First-principles data

Q: What does HSE06 ΔSCF on r2SCAN+rVV10 geometries give for a Si atom (in Cl3Si; bonded to 3 Cl, and to Si of the surface) of reacted SiCl4 (split into Cl3Si (on Si) and Cl (on Si)) on bare Si(100) slab with p(2×2) dimer buckling (coverage 0.85 per nm²) (remark: its lab check passed, but had no case like this; other products may be lower)?
A: The Si 2p3/2 BE (vs. E_vac of the adsorbate-free surface, one-point calibration to experiment) is 107.45 eV and the binding energy offset of the silicon 2p3/2 photoemission peak from the substrate's own peak is 3.15 eV.